DFT results

ZnZrPd$_{2}$ (P6$_{3}$/mmc, No. 194), same cell size and shape as MgZrPd$_{2}$
functional: PET-OMAD-S (machine-learned potential)
bulk modulus: 115 GPa

In$_{2}$Ga$_{4}$Te$_{3}$S$_{3}$ (Cm, No. 8)
functional: r2SCAN+D3(BJ)
volume: 27.0 Å³/atom

NpSeO$_{5}$, two-dimensional (2D) nanosheet
functional: HISS
ionization energy: 8.82 eV

scheelite-type SrZnF$_{4}$, ε$_{biax}$ = +1.5% in the (100) plane, all other strains zero
functional: HSE06
onset of strong absorption (10 per μm): 8.315 eV
reflectance at 589 nm: 3.095 %
refractive index at 589 nm: 1.427
extinction coefficient at 589 nm: 0.000
refractive index at 193 nm: 1.516
extinction coefficient at 193 nm: 0.000
lab value: unstrained SrZnF4 (I41/a): refractive index 1.455 (at 589 nm, mean index of uniaxial crystal)

NbMo$_{4}$PtAl$_{2}$ (Pm, No. 6)
functional: mBEEF
formation energy: -0.29 eV/atom

RhCoZnAl (F-43m)
functional: HSE06
theoretical band gap: 0.00 eV

PtSCl$_{2}$ (P-1, No. 2), under biaxial strain of +1.2% in the (100) plane
functional: rev-vdW-DF2
volume: 22.7 Å³/atom

ordered Sr$_{0.5}$Ca$_{0.5}$O (R-3m, No. 166)
functional: PBEsol
volume: 15.2 Å³/atom